- C16 RhZr$_{2}$(1 0 1) surface, 4.2 Å thin film: r2SCAN+SOC DOS near E$_{F}$ (about ±0.2 eV) 1.140 states/eV per atom
- NaHg2 (space group P6/mmm), (10-10) surface, 9.0 Å film: r²SCAN (remark: doubtful: it includes the strain energy of another functional's geometry) surface energy γ 0.51 J/m²
- O$_{6}$Sr$_{2}$TiZr (space group Fm$\bar{3}$m): LDA formation energy -3.59 eV/atom
- Al$_{6}$TaTi (space group Cmmm), neutral missing Ti atom, vs. pure elements, 32 atoms/cell: GGA-PBEsol defect formation energy 2.32 eV
- ZrSn3O8 (space group I-42m): GGA-PBE mean atomic volume 11.9 Å³ per atom
- BiSbTe$_{3}$ (space group C2/m): MACE-MPA-0 (machine-learned potential) formation energy -0.05 eV/atom
- hexagonal Cl$_{3}$CsMg (space group P6$_{3}$/mmc), neutral missing Cl atom, vs. pure elements, 30 atoms/cell: LDA (remark: doubtful: it includes the strain energy of another functional's geometry) defect formation energy 5.22 eV
- rock-salt AlN(0 0 1) surface, 16.2 Å thin film: GGA-PBEsol surface energy γ 1.55 J/m²
- Si$_{4}$TaW (space group P$\bar{1}$): r²SCAN bulk modulus B 211 GPa
- IrPtGe2 (space group Pmn21), (100) surface, 5.5 Å film: LDA average nearest-neighbour interatomic distance 2.425 Å, distance between the top and bottom atomic planes of the slab 3.646 Å, minimum nearest-neighbour distance 2.401 Å
- PbHgSeTe (space group P63mc), sheet, 2 layers: PBE+D3 (remark: doubtful) electron affinity χ 5.41 eV
- CoNiSi$_{4}$(1 0 1) surface (space group P4/mmm), 9.2 Å thin film: MACE-MPA-0 (machine-learned potential) surface energy γ 1.33 J/m²
- GaSb (space group I$\bar{4}$m2), Sn replacing Ga, 25% Sn doping: GGA-PBE a-axis length 5.662 Å, unit cell dimension c 3.172 Å, average bond length at the dopant site (6 nearest neighbors) 3.100 Å, ΔV$_{atom}$/V$_{atom}$ 5.317 %
- Al$_{3}$InO$_{6}$ (space group R3), Ga replacing Al (site 1 of 3), 1-in-12 replacement: HSEsol calculated largest E$_{g}$ near the Fermi energy 4.977 eV, calculated energy gap between occupied and unoccupied states 4.977 eV
- Ga2NP (space group P3m1): r²SCAN a-axis length 3.514 Å, unit cell dimension c 5.837 Å
- AlF$_{4}$K, (100) film, ca. 7 Å thick, in the ordered crystal's own setting, outermost F sites occupied by Cl: HSEsol calculated energy band gap 6.53 eV
- MoCoSi (space group F-43m), (110) surface, 3.9 Å film: GGA-PBE average nearest-neighbour interatomic distance 2.269 Å, distance between the top and bottom atomic planes of the slab 2.026 Å, minimum nearest-neighbour distance 2.230 Å
- NbS$_{4}$W (space group P$\bar{6}$m2): LDA (remark: doubtful) DOS near E$_{F}$ (about ±0.4 eV) 0.361 states/eV per atom
- MoP$_{3}$TaW (space group P3m1), neutral antisite W on the Ta sublattice, vs. pure elements, 24 atoms/cell: GGA-PBE defect formation energy 0.97 eV
- rock-salt YSe (space group Fm-3m): revPBE DOS near E$_{F}$ (about ±0.4 eV) 0.512 states/eV per atom
- IrMn$_{3}$ (space group P6$_{3}$/mmc): vdW-DF-cx DOS near E$_{F}$ (about ±0.2 eV) 1.080 states/eV per atom
- Co$_{2}$IrNi$_{4}$PtSi$_{8}$ (space group Pm): PET-OMat-S (machine-learned potential) G$_{Hill}$ 75.47 GPa, Hill-averaged Young's modulus 198.1 GPa, highest Gamma-point phonon wavenumber of the calculated cell 421.7 cm⁻¹, mixing enthalpy with respect to P21/m CoPtNi$_{2}$Si$_{4}$ and P21/m CoIrNi$_{2}$Si$_{4}$ -1.995 meV atom⁻¹, isotropic Poisson ratio (VRH) 0.312, aggregate compressional wave velocity V$_{P}$ 5.956 km/s
- AgAuBiK$_{4}$Sb (space group Cm): revPBE (remark: doubtful: it includes the strain energy of another functional's geometry) mixing enthalpy with respect to C2/m K$_{4}$AgAuSb$_{2}$ and C2/m K$_{4}$AgAuBi$_{2}$ 0.876 meV atom⁻¹
- K2SiO3 (space group Cmcm): LDA formation energy -2.63 eV/atom [observed: K2SiO3 (orthorhombic): formation enthalpy -1589.9 kJ/mol (298 K)]
- beta-Mg$_{2}$Si(1 1 0) surface, 11.2 Å thin film: PBE+D3(BJ) valence band maximum below the vacuum level 3.90 eV
- MoN(11$\bar{2}$0) surface (space group P6$_{3}$/mmc), 7.0 Å thin film: GGA-PBE work function Φ 4.30 eV [observed: MoN (phase not stated): work function 5.33 eV (capacitor top electrode material)]
- N$_{3}$TaW$_{2}$(10$\bar{1}$0) surface (space group P$\bar{6}$2c), 8.7 Å thin film: GGA-PBE surface energy γ 2.08 J/m²
- FePd(10$\bar{1}$0) surface (space group R$\bar{3}$m), 3.9 Å thin film: GGA-PBEsol DOS near E$_{F}$ (about ±0.2 eV) 0.889 states/eV per atom, degree of spin polarisation around E$_{F}$ -63.13 %, largest atomic spin magnetic moment 3.173 μB
- Rb2Au2ICl5 (space group P1): PET-OMat-S+D3(BJ) (machine-learned potential) polycrystalline transverse sound velocity 1.057 km/s, Debye temperature (elastic) 112.3 K
- InSb(1 1 0) surface, 4.6 Å thin film: GGA-PBEsol average nearest-neighbour interatomic distance 2.776 Å, distance between the top and bottom atomic planes of the slab 2.949 Å, minimum nearest-neighbour distance 2.776 Å
- HfO$_{4}$Ti (space group P2$_{1}$/m): GGA-PBEsol a-axis length 6.174 Å, b-axis length 3.848 Å, unit cell dimension c 9.275 Å
- Pb4CdSe5 (space group I4/mmm): GGA-PBEsol a-axis length 4.279 Å, unit cell dimension c 29.88 Å